crystal & symmetry & case & method & remark & result \\
\hline
HfZrO4 & Pc & F on O's site next to Y on Hf's site, polar orthorhombic phase, Hf and Zr in alternate (001) planes, charge -2, on the O site with 2 Zr at 2.04 to 2.16 Å and 1 Hf at 2.13 Å, atom: F with 2 Zr at 2.18 to 2.19 Å, 1 Y at 2.35 Å and 4 O at 2.51 to 2.66 Å, part of the defect & r²SCAN & - & ground-state q$_{Bader}$(F) -0.82 e \\
clean Al(111) & - & F atom (bonded to Al of the surface; one of 2 alike) of reacted F2 (split into 2 × F (on Al)), adsorbate coverage of 0.91 per nm² & r2SCAN on r2SCAN+rVV10 geometries & other products may be lower & ground-state partial charge on F from Bader analysis -0.88 e; final-state Bader charge of F, including the core-hole charge -0.08 e; adsorbate Bader electron gain in the core-hole state (overstates charge transfer) 0.20 \\
amorphous Si$_{3}$N$_{4}$ (NH$_{2}$: 4.3 nm⁻², NH: 4.3 nm⁻²) & - & F atom (in a molecule with no bond to the surface; bonded to C; one of 6 alike) of intact adsorbed hexafluoroacetylacetone (enol), adsorbate coverage of 0.86 per nm² & r2SCAN on r2SCAN+rVV10 geometries & one small patch, and a learned potential made the glass; the surface is metastable, as it has a lower form; at best metastable, as a reacted form is lower & ground-state partial charge on F from Bader analysis -0.66 e; max–min spread in initial-state F 1s chemical shifts among like atoms 0.14 eV \\
fluorinated monoclinic HfO$_{2}$($\bar{1}$11) surface (18.3 F/nm²) & - & surface F atom (bonded to 2 Hf; 1.4 Å below the adsorbate-free surface's top heavy atom) beside intact adsorbed Hf(NEtMe)4, adsorbate coverage of 0.76 per nm² & r2SCAN on r2SCAN+rVV10 geometries & the surface is metastable, as it has a lower form; a bond of the surface opens & ground-state partial charge on F from Bader analysis -0.73 e; final-state Bader charge of F, including the core-hole charge 0.00 e \\
bare Si$_{0.5}$Ge$_{0.5}$(100) in the p(2×2) buckled-dimer reconstruction & - & F atom (bonded to Si of the surface) of reacted BF3 (split into BF2 (on Ge) and F (on Si)), adsorbate coverage of 0.82 per nm² & r2SCAN on r2SCAN+rVV10 geometries & one random arrangement of the alloy; other products may be lower & ground-state partial charge on F from Bader analysis -0.86 e; final-state Bader charge of F, including the core-hole charge -0.06 e; adsorbate Bader electron gain in the core-hole state (overstates charge transfer) 0.15 \\
wurtzite GaN & - & substitutional fluorine impurity at the nitrogen site neighboring a substitutional magnesium impurity at the gallium site, charge -1, atom: F with 2 Ga at 1.90 to 2.20 Å and 1 Mg at 1.91 Å, part of the defect & r²SCAN & - & ground-state q$_{Bader}$(F) -0.87 e \\
AlN(0001), with three F for every four top Al atoms & - & surface F atom (bonded to Al; 0.1 Å below the adsorbate-free surface's top heavy atom; F-Al 1.66 Å; one of 4 alike) beside intact adsorbed aniline, coverage 1.00 per nm² & r2SCAN on r2SCAN+rVV10 geometries & the slab has an unscreened polarization field; a bond of the surface opens & ground-state partial charge on F from Bader analysis -0.85 e; final-state Bader charge of F, including the core-hole charge -0.01 e \\
added fluorine atom in amorphous Ti$_{42}$C$_{17}$N$_{41}$ & - & top of the lowest-barrier long-range migration path in one cell, titanium neighbors at 1.99, 2.03 and 2.50 Å & r²SCAN & a learned potential made the glass & Bader charge on F -0.77 e; approximate partial atomic volume of fluorine 13.7 Å³; greatest distance moved by a host atom (one of the carbon atoms) 0.68 Å \\
clean Pd(111) & - & F atom (bonded to 3 Pd of the surface; one of 2 alike) of reacted ClF3 (split into Cl (on Pd) and 3 × F (on Pd)), adsorbate coverage of 0.95 per nm² & r2SCAN on r2SCAN+rVV10 geometries & other products may be lower & ground-state partial charge on F from Bader analysis -0.62 e; final-state Bader charge of F, including the core-hole charge -0.04 e; adsorbate Bader electron gain in the core-hole state (overstates charge transfer) 0.47; max–min spread in initial-state F 1s chemical shifts among like atoms 0.18 eV \\
bare wurtzite ZnO(10-10) & - & F atom (in F4W; bonded to W; one of 3 alike) of the adsorbed product of the step WF5* → WF4* + F* (earlier: WF6 dissociates at its bond to F), coverage 0.75 per nm² & r2SCAN on r2SCAN+rVV10 geometries & the product may have lower forms & ground-state partial charge on F from Bader analysis -0.64 e; max–min spread in initial-state F 1s chemical shifts among like atoms 0.25 eV \\
bare Rh(111) & - & F atom (bonded to 3 Rh of the surface) of the adsorbed product of the step WF6 → WF5* + F*, coverage 1.01 per nm² & r2SCAN on r2SCAN+rVV10 geometries & the product may have lower forms & ground-state partial charge on F from Bader analysis -0.62 e; final-state Bader charge of F, including the core-hole charge -0.04 e; adsorbate Bader electron gain in the core-hole state (overstates charge transfer) 0.48 \\